First-principles data

Crystal, Symmetry, Case, Method, Remark, Surface energy [J/m2]
AlCoBeO4, No. 62, "(201) slab, treated as non-magnetic", r²SCAN, may be polar, 2.18
GaSr4NaAs2Te3, No. 14, (102) slab, r²SCAN+rVV10, -, 0.47
Ga2Cd2AgLiS6, No. 7, (210) slab, r²SCAN, -, 0.54
Al16LiTe8S16, No. 8, (11-1) slab, r²SCAN, perhaps lowered by a distortion, 0.52